Computed values

| compound | symmetry | system | theory | remark | result | expt. |
|---|---|---|---|---|---|---|
| Fe7CuAl14 | P4/mmm | - | r²SCAN | - | ρ 4.99 g/cm^3; decomposition energy ΔE_d (compound minus competing phases) 4 meV/atom; E_coh per atom 4.20 eV atom⁻¹; DOS at E_F 0.10 per eV per atom | - |
| InPd₈Ni₆ | Fmmm, #69 | temperature: 300 | PET-OMat, anharmonic (SCPH), static frequency at 300 K, on a structure that the potential relaxed and DFT didn't | - | static SCPH frequency of the lowest zone-center optical mode at 300 K using an MLIP 88 cm^-1 | - |
| PtIr₂Zr | P4/mmm, #123 | - | r²SCAN | - | energy release (−ΔE) on reactive uptake of N₂ 1.51 eV per molecule; N₂ mass uptake (step 1) 1.9 % | - |
| AgBi2SbO6 | P21/c | - | r2SCAN+rVV10 | - | calculated direct band gap 1.83 eV | - |
| Ca2MnRuO6 | P21/c | - | r²SCAN | - | bulk modulus K 173 GPa | - |
| InZn₂Co | Pmmn, #59 | - | HSE | - | calculated band gap 0.00 eV | - |
| Zn₂SiAs₄ | I4₁/amd, #141 | - | r2SCAN+rVV10 | - | net magnetization 0.00 Bohr magnetons per atom | - |
| Hf3Ta2Ga2Si | Cmcm | - | r²SCAN | - | atomic volume 17.9 Å³/atom | - |
| Cr₄Ti₅ | P3̄m1, #164 | - | r²SCAN | - | ρ 5.42 g/cm^3; decomposition energy ΔE_d (compound minus competing phases) 84 meV/atom; E_coh per atom 4.07 eV atom⁻¹; DOS at E_F 0.74 per eV per atom | - |
| Co₂Cu₃Sr₂N₃ | Pmmm, #47 | - | r²SCAN | - | atomic volume 15.8 Å³/atom | - |
| Zn2GaSbN4 | Pc | - | r2SCAN+rVV10 | - | atomic volume 12.3 Å³/atom | - |
| Ca2C2Te | R-3m | - | the RPA on formation and cohesion (on r2SCAN's orbitals) | - | ACFDT-RPA formation energy -0.77 eV atom⁻¹; E_coh (RPA) 4.68 eV atom⁻¹ | - |
| MgLiKTe₂ | I4̄m2, #119 | - | r2SCAN+rVV10 | - | ρ 3.56 g/cm^3; decomposition energy ΔE_d (compound minus competing phases) -20 meV/atom; E_coh per atom 3.07 eV atom⁻¹ | - |
| Ba2SnGeO6 | P212121 | - | r²SCAN | - | calculated band gap 3.98 eV | - |
| Pt₃Co | P6₃/mmc, #194 | - | r²SCAN | the magnetic order is undecided | largest atom-resolved magnetic moment 2.30 μ_B; μ_0M 0.65 T; spin polarization ratio at the Fermi energy (absolute value) 27 %; ferromagnetic stabilization energy relative to the lowest competing magnetic order 1 meV per magnetic atom | Pt3Co (L1_2 ordered, Pm-3m): ordered moment = 1.64 μB (for Co, bulk, chemically ordered, polarized neutron scattering); Pt3Co (Pm-3m): saturation magnetisation = 0.377 T |
| IrSbTe₄ | P1, #1 | - | r2SCAN+rVV10 | - | atomic volume 28.4 Å³/atom | - |
| Sc₂Sr₃Si₃O₁₂ | Ia3̄d, #230 | - | r²SCAN | - | net magnetization 0.00 Bohr magnetons per atom | - |
| SnCoMo₂ | Pnma, #62 | - | r²SCAN | - | formation enthalpy 0.09 eV atom⁻¹ | - |
| V₂GaO₄ | C2/c, #15 | - | r2SCAN+U | - | largest atom-resolved magnetic moment 1.99 μ_B; μ_0M 0.00 T; ferromagnetic stabilization energy relative to the lowest competing magnetic order -135 meV per magnetic atom | - |
| CoFeY | Imma, #74 | - | r²SCAN | - | atomic volume 16.1 Å³/atom | - |
| MoHf₃Mg | P4/nmm, #129 | - | r²SCAN | - | atomic volume 20.9 Å³/atom | - |
| WGa₃N₅ | Pca2₁, #29 | - | r²SCAN | - | formation enthalpy -0.48 eV atom⁻¹ | - |
| FeRhO₆S | P2/c, #13 | - | r2SCAN+U+rVV10 | - | atomic volume 10.5 Å³/atom | - |
| Zr₂As₂Te | P2/m, #10 | no spin | r2SCAN+rVV10 | - | formation enthalpy -1.07 eV atom⁻¹ | - |